Calculations on Cu4Ti3 (I4/mmm, No. 139) (-2.4% uniaxial strain along [001], other dimensions held) with PBEsol+DMFT yield a largest lasting moment of a d shell in the paramagnet of 0.359 μB, a largest instantaneous moment of a d shell of 1.695 μB and a mass enhancement of the quasiparticles of 1.321.
With PBEsol+DMFT, we obtain for NiGe (P213, No. 198) a largest lasting moment of a d shell in the paramagnet of 0.037 μB, a largest instantaneous moment of a d shell of 0.974 μB and a mass enhancement of the quasiparticles of 1.188.
Calculations on RhCoMnTa (I-4m2, No. 119) with PBEsol+DMFT yield a largest lasting moment of a d shell in the paramagnet of 2.237 μB and a largest instantaneous moment of a d shell of 2.823 μB.
With PBEsol+DMFT, we obtain for Ni4PtCo4 (I4/mmm, No. 139) a largest lasting moment of a d shell in the paramagnet of 1.028 μB, a largest instantaneous moment of a d shell of 1.684 μB and a mass enhancement of the quasiparticles of 2.400.